First-principles data

Formula  Space group  System  Functional  Remark  Result
ordered Hf0.5Zr0.5O2  Pc  lanthanum–fluorine defect pair (LaZr–FO), spin-1/2 center of approximate C1 symmetry in the -1 charge state, on the O site bonded to 1 Hf and 2 Zr (mean bond length 2.11 Å), polar o-phase, Hf and Zr ordered on alternate (001) planes  r2SCAN on HSE06 geometries  this charge is never the stable one  total spin population on the F atoms 0.02 electrons; total spin population on the Hf atoms 0.12 electrons; total spin population on the La atoms 0.00 electrons; total spin population on the O atoms 0.28 electrons; total spin population on the Zr atoms 0.58 electrons
magnesium oxide  -  vacancy–fluorine defect pair (VMg–FO), charge state +2, total spin 3/2, approximate point group C2v  PBEsol on HSE06 geometries  HSE06, which gave the structure, may spread the hole too far  total spin population on the F atoms 0.00 electrons; total spin population on the Mg atoms -0.04 electrons; total spin population on the O atoms 3.04 electrons
ferroelectric orthorhombic hafnium oxide  -  lanthanum–fluorine defect pair (LaHf–FO), q = +1, S = 1/2, 3-fold coordinated O site with a mean Hf–O distance of 2.10 Å, approximate C1 symmetry  DD-PBE0 on HSE06 geometries  a lower, rearranged state exists; the electron may be partly the host's own  total spin population on the F atoms 0.00 electrons; total spin population on the Hf atoms -0.02 electrons; total spin population on the La atoms 0.03 electrons; total spin population on the O atoms 0.99 electrons